Calculated properties

When a pair made of N at a substitutional site and an interstitial O atom in diamond cubic Si [Fd-3m] (charge 0, spin 1/2, about C1 symmetry, nucleus: Si with 4 Si at 2.35 to 2.36 Å, 3.73 Å from the atom with the most spin) is calculated with PBEsol on HSE06 geometries, the net spin on the atom (in its Voronoi cell) is 0.034 electrons.